{"formula": "GeSi5N8", "sg": "#6", "case": "Ge(Si)^{×} defect (site 2 of 5), 28-atom supercell, referenced to the pure elements", "xc": "PET-OMat-S (machine-learned potential)", "formation energy E_f [eV]": 2.67}
{"formula": "Nb2TaHfN4", "sg": "#156", "case": "Ta(Nb)^{×} defect (site 1 of 2), 32-atom supercell, referenced to the pure elements", "xc": "AM05", "remark": "doubtful: it includes the strain energy of another functional's geometry", "formation energy E_f [eV]": 0.12}